Simulation summary

LDA gives BiMnF6 (R-3) a N(E) within ~0.2 eV of E_F of 0.421 states/eV per atom, a spin polarisation in the vicinity of the Fermi level of 100 % and a largest local magnetic moment (spin contribution) of 3.600 μB. PET-OMAD-S (machine-learned potential) predicts that Ag12In3Sn (Im-3m) has a min. optical phonon freq. at Γ (imag. as negative) of 58.81 cm-1.